| Formula | Space group | Functional | Result |
|---|---|---|---|
| VFeP | Pnma | r2SCAN | spin polarisation of the current, negative for the minority spin 0.0 %; lowest plasma frequency of any direction 0.66 eV; highest plasma frequency of any direction 0.78 eV; resistivity times mean free path 109.1 10⁻¹⁶ Ω m²; resistivity times mean free path, along the best axis 94.8 10⁻¹⁶ Ω m²; resistivity times mean free path, along the worst axis 124.8 10⁻¹⁶ Ω m² |
| HfRuSi | P-62m | r²SCAN+rVV10 | spin polarisation of the current, negative for the minority spin 0.0 %; root-mean-square Fermi velocity 5.21 10⁵ m/s; lowest plasma frequency of any direction 2.11 eV; resistivity times mean free path 15.4 10⁻¹⁶ Ω m²; resistivity times mean free path, along the best axis 6.7 10⁻¹⁶ Ω m²; resistivity times mean free path, along the worst axis 44.9 10⁻¹⁶ Ω m² |
| CsCu4P2 | Cmmm | r2SCAN | spin polarisation of the current, negative for the minority spin 0.0 % |
| Hg3Tl7 | P63mc | r2SCAN | spin polarisation of the current, negative for the minority spin 0.0 % |
| KYNi3As3O | P4/mmm | r2SCAN | spin polarisation of the current, negative for the minority spin 0.0 %; lowest plasma frequency of any direction 0.36 eV; highest plasma frequency of any direction 5.29 eV; resistivity times mean free path 14.2 10⁻¹⁶ Ω m²; resistivity times mean free path, along the best axis 9.5 10⁻¹⁶ Ω m²; root-mean-square Fermi velocity 5.30 10⁵ m/s |
| Nb2Al | I4/mmm | r2SCAN | spin polarisation of the current, negative for the minority spin -10 %; lowest plasma frequency of any direction 3.63 eV; highest plasma frequency of any direction 4.46 eV; resistivity times mean free path 14.5 10⁻¹⁶ Ω m²; product of resistivity and mean free path along the best axis 11.4 10⁻¹⁶ Ω m²; resistivity times mean free path, along the worst axis 16.7 10⁻¹⁶ Ω m² |
| NbTe2 | Fd-3m | r²SCAN+rVV10 | spin polarisation of the current, negative for the minority spin 10 % |
| Li2CdSb | Fm-3m | r2SCAN | spin polarisation of the current, negative for the minority spin 0.0 %; lowest plasma frequency of any direction 6.44 eV; highest plasma frequency of any direction 6.44 eV; resistivity times mean free path 14.1 10⁻¹⁶ Ω m²; resistivity times mean free path, along the best axis 14.1 10⁻¹⁶ Ω m²; resistivity times mean free path, along the worst axis 14.1 10⁻¹⁶ Ω m² |
| CaAl2Si2 | P-3m1 | r2SCAN | spin polarisation of the current, negative for the minority spin 0.0 % |
| Li2Rh3B2 | Pbam | r²SCAN+rVV10 | spin polarisation of the current, negative for the minority spin 0.0 %; root-mean-square Fermi velocity 6.15 10⁵ m/s; lowest plasma frequency of any direction 3.57 eV; resistivity times mean free path 22.3 10⁻¹⁶ Ω m²; resistivity times mean free path, along the best axis 18.2 10⁻¹⁶ Ω m²; resistivity times mean free path, along the worst axis 27.2 10⁻¹⁶ Ω m² |
| LuB12 | Fm-3m | r2SCAN | spin polarisation of the current, negative for the minority spin 0.0 %; lowest plasma frequency of any direction 5.42 eV; highest plasma frequency of any direction 5.42 eV; resistivity times mean free path 18.3 10⁻¹⁶ Ω m²; resistivity times mean free path, along the best axis 18.3 10⁻¹⁶ Ω m²; resistivity times mean free path, along the worst axis 18.3 10⁻¹⁶ Ω m² |
| Th3Pt4 | R-3 | r2SCAN | spin polarisation of the current, negative for the minority spin 0.0 %; lowest plasma frequency of any direction 2.31 eV; highest plasma frequency of any direction 3.50 eV; resistivity times mean free path 23.4 10⁻¹⁶ Ω m²; resistivity times mean free path, along the best axis 15.8 10⁻¹⁶ Ω m²; resistivity times mean free path, along the worst axis 30.8 10⁻¹⁶ Ω m² |
| FeNiAs | P-62m | r2SCAN | spin polarisation of the current, negative for the minority spin 37 %; lowest plasma frequency of any direction 2.14 eV; highest plasma frequency of any direction 2.29 eV; resistivity times mean free path 28.5 10⁻¹⁶ Ω m²; resistivity times mean free path, along the best axis 24.7 10⁻¹⁶ Ω m²; resistivity times mean free path, along the worst axis 30.9 10⁻¹⁶ Ω m² |
| LuSi | Cmcm | r2SCAN | spin polarisation of the current, negative for the minority spin 0.0 % |
| Pt3InH | Pm-3m | r2SCAN | spin polarisation of the current, negative for the minority spin 0.0 % |
| Pd3HgPbSe2 | R-3m | r2SCAN | spin polarisation of the current, negative for the minority spin 0.0 %; lowest plasma frequency of any direction 2.75 eV; highest plasma frequency of any direction 3.17 eV; resistivity times mean free path 26.0 10⁻¹⁶ Ω m²; resistivity times mean free path, along the best axis 23.3 10⁻¹⁶ Ω m²; resistivity times mean free path, along the worst axis 33.8 10⁻¹⁶ Ω m² |
| CaZnSi | P63/mmc | r2SCAN | spin polarisation of the current, negative for the minority spin 0.0 % |
| TaSeS | P3m1 | r2SCAN | spin polarisation of the current, negative for the minority spin 0.0 %; lowest plasma frequency of any direction 2.25 eV; highest plasma frequency of any direction 5.40 eV; resistivity times mean free path 13.9 10⁻¹⁶ Ω m²; resistivity times mean free path, along the best axis 10.4 10⁻¹⁶ Ω m²; resistivity times mean free path, along the worst axis 43.9 10⁻¹⁶ Ω m² |
| ZrCu2Si2 | I4/mmm | r2SCAN | spin polarisation of the current, negative for the minority spin 0.0 % |
| AcPaPt2P2 | P-3m1 | r2SCAN | spin polarisation of the current, negative for the minority spin 0.0 %; lowest plasma frequency of any direction 1.79 eV; highest plasma frequency of any direction 1.92 eV; resistivity times mean free path 39.7 10⁻¹⁶ Ω m²; resistivity times mean free path, along the best axis 35.0 10⁻¹⁶ Ω m²; resistivity times mean free path, along the worst axis 42.6 10⁻¹⁶ Ω m² |
| Na6SnAs | P321 | r2SCAN | spin polarisation of the current, negative for the minority spin 0.0 %; lowest plasma frequency of any direction 0.39 eV; highest plasma frequency of any direction 2.59 eV; resistivity times mean free path 47.2 10⁻¹⁶ Ω m²; resistivity times mean free path, along the best axis 32.0 10⁻¹⁶ Ω m²; resistivity times mean free path, along the worst axis 954.6 10⁻¹⁶ Ω m² |
| PaSc3Cd4 | Im-3m | r2SCAN | spin polarisation of the current, negative for the minority spin -33 %; lowest plasma frequency of any direction 2.99 eV; highest plasma frequency of any direction 2.99 eV; resistivity times mean free path 20.9 10⁻¹⁶ Ω m²; resistivity times mean free path, along the best axis 20.9 10⁻¹⁶ Ω m²; resistivity times mean free path, along the worst axis 20.9 10⁻¹⁶ Ω m² |
| Sr2Au3Ga8 | I4/mmm | r²SCAN+rVV10 | spin polarisation of the current, negative for the minority spin 0.0 %; root-mean-square Fermi velocity 8.87 10⁵ m/s; lowest plasma frequency of any direction 3.32 eV; resistivity times mean free path 15.6 10⁻¹⁶ Ω m²; resistivity times mean free path, along the best axis 12.0 10⁻¹⁶ Ω m²; resistivity times mean free path, along the worst axis 38.5 10⁻¹⁶ Ω m² |
| BaIr | P63/mmc | r²SCAN+rVV10 | spin polarisation of the current, negative for the minority spin 0.0 %; root-mean-square Fermi velocity 7.97 10⁵ m/s; lowest plasma frequency of any direction 1.85 eV; resistivity times mean free path 18.5 10⁻¹⁶ Ω m²; resistivity times mean free path, along the best axis 7.5 10⁻¹⁶ Ω m²; resistivity times mean free path, along the worst axis 67.6 10⁻¹⁶ Ω m² |
| Pt3CuAl8 | I4/mmm | r2SCAN | spin polarisation of the current, negative for the minority spin 0.0 % |
| Y8Ru4N3 | P4mm | r²SCAN+rVV10 | spin polarisation of the current, negative for the minority spin 0.0 %; root-mean-square Fermi velocity 4.29 10⁵ m/s; lowest plasma frequency of any direction 0.39 eV; resistivity times mean free path 20.2 10⁻¹⁶ Ω m²; resistivity times mean free path, along the best axis 13.6 10⁻¹⁶ Ω m²; resistivity times mean free path, along the worst axis 603.5 10⁻¹⁶ Ω m² |
| Lu4ReTe2 | R-3m | r²SCAN+rVV10 | spin polarisation of the current, negative for the minority spin 15 %; root-mean-square Fermi velocity 4.07 10⁵ m/s; lowest plasma frequency of any direction 2.51 eV; resistivity times mean free path 31.9 10⁻¹⁶ Ω m²; resistivity times mean free path, along the best axis 30.4 10⁻¹⁶ Ω m²; resistivity times mean free path, along the worst axis 35.5 10⁻¹⁶ Ω m² |
| Nb9S | Amm2 | r2SCAN | spin polarisation of the current, negative for the minority spin 0.0 %; lowest plasma frequency of any direction 1.89 eV; highest plasma frequency of any direction 5.89 eV; resistivity times mean free path 8.6 10⁻¹⁶ Ω m²; product of resistivity and mean free path along the best axis 5.9 10⁻¹⁶ Ω m²; resistivity times mean free path, along the worst axis 48.4 10⁻¹⁶ Ω m² |
| La2CCl | P63/mmc | r2SCAN | spin polarisation of the current, negative for the minority spin 0.0 %; lowest plasma frequency of any direction 0.90 eV; highest plasma frequency of any direction 4.01 eV; resistivity times mean free path 22.4 10⁻¹⁶ Ω m²; resistivity times mean free path, along the best axis 15.4 10⁻¹⁶ Ω m²; resistivity times mean free path, along the worst axis 255.6 10⁻¹⁶ Ω m² |
| Ta3Te4 | P63/m | r²SCAN+rVV10 | spin polarisation of the current, negative for the minority spin 0.0 %; root-mean-square Fermi velocity 2.92 10⁵ m/s; lowest plasma frequency of any direction 0.63 eV; resistivity times mean free path 41.1 10⁻¹⁶ Ω m²; resistivity times mean free path, along the best axis 15.0 10⁻¹⁶ Ω m²; resistivity times mean free path, along the worst axis 307.1 10⁻¹⁶ Ω m² |
| BaAg2CuTe3 | P21/m | r2SCAN | spin polarisation of the current, negative for the minority spin 0.0 %; highest plasma frequency of any direction 4.28 eV; resistivity times mean free path 56.3 10⁻¹⁶ Ω m²; resistivity times mean free path, along the best axis 36.3 10⁻¹⁶ Ω m²; Fermi velocity 13.31 10⁵ m/s |
| Cs2Nb3Sn5I | P-6m2 | r2SCAN | spin polarisation of the current, negative for the minority spin 4 %; lowest plasma frequency of any direction 0.09 eV; highest plasma frequency of any direction 3.91 eV; resistivity times mean free path 31.7 10⁻¹⁶ Ω m²; resistivity times mean free path, along the best axis 21.2 10⁻¹⁶ Ω m²; root-mean-square Fermi velocity 6.25 10⁵ m/s |